Calculated properties

We ran r2SCAN+rVV10 on the (110) surface plane of Cd$_{3}$ZnTe$_{4}$ [P$\bar{4}$3m] and found that its specific surface energy is 0.4 J m⁻².
We ran r²SCAN on the (10$\bar{1}$0) surface plane of BeSiN$_{2}$ [R32] and found that its specific surface energy is 1.6 J m⁻².
When the (001) surface plane of LiBC$_{7}$ [Pnma] is calculated with r²SCAN, the specific surface energy is 0.3 J m⁻².
When the (130) surface plane of Pt$_{3}$Ge$_{2}$ [Cmcm] is calculated with r²SCAN, the specific surface energy is 1.0 J m⁻².
We ran r2SCAN+rVV10 on the (110) surface of Cu3AsTe4 [I-42m] and found that its specific surface energy is 0.5 J m⁻².
When the (110) surface of ReTe2Cl12 [P-1] is calculated with r2SCAN+rVV10, the specific surface energy is 0.2 J m⁻².
We ran r²SCAN on the (101) surface plane of Cr$_{3}$W$_{2}$O$_{15}$ [I$\bar{4}$] (nonmagnetic calculation) (remark: may be polar) and found that its specific surface energy is 0.3 J m⁻².
When the (011) surface plane of KLaTc$_{2}$O$_{6}$ [Pmn2$_{1}$] is calculated with r²SCAN, the specific surface energy is 1.2 J m⁻².
We ran r2SCAN+rVV10 on the (102) surface of Hg3BeSe4 [I-42m] and found that its specific surface energy is 0.4 J m⁻².
We ran PBEsol on the (10$\bar{1}$2) surface plane of ZrNb$_{2}$N$_{2}$ [P6$_{3}$/mmc] and found that its specific surface energy is 2.4 J m⁻².
When the (110) surface plane of Co$_{2}$CrSi [Fm$\bar{3}$m] is calculated with r²SCAN, the specific surface energy is 2.6 J m⁻².
We ran r²SCAN on the (100) surface plane of FeRu [Pm$\bar{3}$m] and found that its specific surface energy is 2.8 J m⁻².
When the (110) surface plane of Li$_{8}$Zn$_{2}$Ni$_{6}$O$_{15}$ [I4/mmm] is calculated with r²SCAN, the specific surface energy is 1.4 J m⁻².
We ran r²SCAN on the (111) surface plane of V$_{3}$SnC [Pm$\bar{3}$m] and found that its specific surface energy is 2.0 J m⁻².
We ran r²SCAN on the (10$\bar{1}$2) surface plane of ZnWN$_{2}$ [P6$_{3}$mc] and found that its specific surface energy is 2.3 J m⁻².
We ran r²SCAN on the (10$\bar{1}$1) surface plane of Ca$_{4}$RuO$_{6}$ [R$\bar{3}$c] and found that its specific surface energy is 1.2 J m⁻².
We ran r²SCAN on the (211) surface of KBaTaReO6 [F-43m] and found that its specific surface energy is 1.4 J m⁻².
When the (231) surface of TiAu4 [I4/m] is calculated with r²SCAN, the specific surface energy is 1.3 J m⁻².
When the (210) surface plane of Mn$_{2}$NiSn [F$\bar{4}$3m] is calculated with r²SCAN, the specific surface energy is 1.2 J m⁻².
We ran r²SCAN on the (0001) surface plane of SrCaNd$_{2}$Co$_{4}$ [P3m1] (alternate slab termination) and found that its specific surface energy is 0.5 J m⁻².
When the (131) surface plane of Na$_{4}$MgWO$_{6}$ [C2] is calculated with r2SCAN+rVV10, the specific surface energy is 1.0 J m⁻².
When the (100) surface plane of TaWNi$_{6}$ [Pmm2] (nonmagnetic calculation) is calculated with r²SCAN, the specific surface energy is 2.6 J m⁻².
We ran r2SCAN+rVV10 on the (10-11) surface of Pb2Sb2Te3 [R-3m] and found that its specific surface energy is 0.4 J m⁻².
When the (21-30) surface of FeScO3 [P63/mmc] is calculated with r2SCAN+U, the specific surface energy is 1.4 J m⁻².